Simulation summary

formula  space group  case  method  result
Mn₂Ni₅Si  Pbam  point defect Mo_Mn, site fraction 1/8  r2SCAN  lattice constant a 4.989 Å; lattice constant b 9.871 Å; lattice constant c 3.711 Å; mean distance from the doped site to its 12 nearest neighbours 2.548 Å; change in volume per atom 1.103 %
Mg₂C  Fm-3m  point defect Y_Mg, site fraction 1/32  r2SCAN  lattice constant a 5.457 Å; mean distance from the doped site to its 4 nearest neighbours 2.406 Å; change in volume per atom 1.929 %
Sc2SeS  P63/mmc  -  r2SCAN  lattice constant a 3.722 Å; lattice constant c 12.61 Å; density 4.411 g/cm³; mean distance to the nearest neighbour 2.614 Å; shortest distance between two atoms 2.559 Å
Ca4Al3Si  Pmm2  -  r2SCAN  lattice constant a 4.199 Å; lattice constant b 4.546 Å; lattice constant c 11.42 Å
CdSn₃Se₄  P4/mmm  point defect Bi_Sn (site 2 of 2), site fraction 1/12  r2SCAN  lattice constant a 4.216 Å; lattice constant c 11.88 Å; mean distance from the doped site to its 6 nearest neighbours 2.977 Å; change in volume per atom 0.576 %
Hg₂Zn₅Te₇  I-4m2  point defect Bi_Zn (site 1 of 3), site fraction 1/10  r2SCAN  lattice constant a 4.454 Å; lattice constant c 44.90 Å; mean distance from the doped site to its 4 nearest neighbours 3.037 Å; change in volume per atom 4.516 %
SrNi₂Ga₉  P6/mmm  point defect In_Ga (2-fold site), site fraction 1/18  r2SCAN  lattice constant a 7.927 Å; lattice constant c 3.935 Å; change in volume per atom 2.698 %
Mg₂RhAu  Fm-3m  -  r2SCAN  lattice constant a 6.323 Å
Li₄MoO₅  P-1  -  HSE06  lattice constant a 5.042 Å; lattice constant b 5.136 Å; lattice constant c 7.638 Å
Mg₃Y₃RhCuZn  P3  point defect La_Y, site fraction 1/9  r2SCAN  lattice constant a 7.602 Å; lattice constant c 3.922 Å; mean distance from the doped site to its 11 nearest neighbours 3.246 Å; change in volume per atom 1.174 %
Pd₂Ni₃GeSi₃  Amm2  -  PBEsol  lattice constant a 3.583 Å; lattice constant b 10.75 Å; lattice constant c 5.978 Å; density 7.875 g/cm³; mean distance to the nearest neighbour 2.371 Å; shortest distance between two atoms 2.298 Å
Sc5SiS4  I4/m  -  r2SCAN  lattice constant a 8.336 Å; lattice constant c 5.265 Å; density 3.459 g/cm³; mean distance to the nearest neighbour 2.611 Å; shortest distance between two atoms 2.603 Å
Mg₂SnZnO₄  Pm  point defect Al_Sn, site fraction 1/4  r2SCAN  lattice constant a 5.373 Å; lattice constant b 3.347 Å; lattice constant c 5.682 Å; mean distance from the doped site to its 4 nearest neighbours 1.863 Å; change in volume per atom -5.020 %
Sc₄Co₃Zn  P4/mmm  point defect Ag_Zn, site fraction 1/4  r2SCAN  lattice constant a 3.174 Å; lattice constant c 13.04 Å; mean distance from the doped site to its 14 nearest neighbours 3.061 Å; change in volume per atom 0.615 %
B11 TiAu  P4/nmm  point defect Sc_Au, site fraction 1/16  r2SCAN  lattice constant a 3.330 Å; lattice constant c 6.122 Å; mean distance from the doped site to its 14 nearest neighbours 3.012 Å; change in volume per atom 0.822 %
Sc3NiAl3Si2  -  (10-10) film, about 11 Å thick (on the ordered crystal's own axes)  PBEsol  lattice constant a 3.925 Å; lattice constant b 6.539 Å; mean distance to the nearest neighbour 2.564 Å; height between the outermost atoms 10.08 Å
Rh₂Pd  P-3m1  -  r2SCAN  lattice constant a 2.713 Å; lattice constant c 6.638 Å; density 12.25 g/cm³; mean distance to the nearest neighbour 2.666 Å; shortest distance between two atoms 2.642 Å
MgVO₃  Cmcm  -  PBEsol  lattice constant a 5.235 Å; lattice constant b 10.14 Å; lattice constant c 5.219 Å; density 2.954 g/cm³; mean distance to the nearest neighbour 1.824 Å; mean distance from Mg to its 5 nearest neighbours 2.025 Å
As2S2Se  -  Pb substituting for As (site 2 of 2) in a sheet, 1 in 8  r2SCAN  lattice constant a 9.560 Å; lattice constant b 11.94 Å; height between the outermost atoms 3.587 Å; mean distance from the doped site to its 3 nearest neighbours 2.737 Å; change in area per atom 0.983 %
δ′-NbN  -  point defect Ba_Nb, site fraction 1/24  r2SCAN  lattice constant a 3.005 Å; lattice constant c 5.606 Å; mean distance from the doped site to its 6 nearest neighbours 2.442 Å; change in volume per atom 2.893 %
Hg₄Zn₂Se₃Te₃  Pm  point defect Cd_Hg (site 4 of 4), site fraction 1/8  r2SCAN  lattice constant a 7.609 Å; lattice constant b 4.377 Å; lattice constant c 10.80 Å; mean distance from the doped site to its 4 nearest neighbours 2.776 Å; change in volume per atom -0.053 %
Li4CuNBr2  Immm  S substituting for Br, 1 in 10  r2SCAN  lattice constant a 3.651 Å; lattice constant b 6.245 Å; lattice constant c 11.80 Å; mean distance from the doped site to its 6 nearest neighbours 2.410 Å; change in volume per atom -2.239 %
CsVN₂  Fd-3m  point defect Ta_V, site fraction 1/8  r2SCAN  lattice constant a 8.386 Å; mean distance from the doped site to its 4 nearest neighbours 1.918 Å; change in volume per atom 2.519 %
CaBiO₂I  I4mm  point defect Y_Ca, site fraction 1/5  r2SCAN  lattice constant a 4.038 Å; lattice constant c 13.40 Å; mean distance from the doped site to its 4 nearest neighbours 2.229 Å; change in volume per atom 1.360 %
La3ZnN  R-3c  -  r2SCAN  lattice constant a 7.129 Å; lattice constant c 17.62 Å
Sr2Ag3ZnAl4  C222  In substituting for Ag (4-fold site), 1 in 9  r2SCAN  lattice constant a 6.330 Å; lattice constant b 6.287 Å; lattice constant c 11.01 Å; mean distance from the doped site to its 4 nearest neighbours 2.750 Å; change in volume per atom 0.968 %
SrLaCoH₆  F-43m  -  PBEsol  lattice constant a 7.270 Å
Sr₂Rh₅Sb₄  Fmmm  point defect Sn_Sb, site fraction 1/12  r2SCAN  lattice constant a 5.915 Å; lattice constant b 10.55 Å; lattice constant c 15.58 Å; mean distance from the doped site to its 5 nearest neighbours 2.645 Å; change in volume per atom -0.056 %
Co₃Cu₄Al₇  P4/mmm  point defect Zn_Al (site 1 of 4), 7.14% Zn doping  PBEsol  lattice constant a 2.878 Å; lattice constant c 20.53 Å; mean distance from the doped site to its 14 nearest neighbours 2.664 Å; change in volume per atom -0.201 %
Ti5C4N  R-3m  P substituting for N, 1 in 4  r2SCAN  lattice constant a 3.080 Å; lattice constant c 37.59 Å; mean distance from the doped site to its 6 nearest neighbours 2.312 Å; change in volume per atom 2.912 %
TiTa2Ge3Si3  C2  -  r2SCAN  lattice constant a 4.841 Å; lattice constant b 8.412 Å; lattice constant c 6.668 Å; density 8.707 g/cm³; mean distance to the nearest neighbour 2.607 Å; β of the conventional cell 90.15 °
K4ZnBi2  C2221  Te substituting for Bi, 1 in 8  r2SCAN  lattice constant a 6.375 Å; lattice constant b 10.44 Å; lattice constant c 17.32 Å; mean distance from the doped site to its nearest neighbour 2.709 Å; change in volume per atom -0.086 %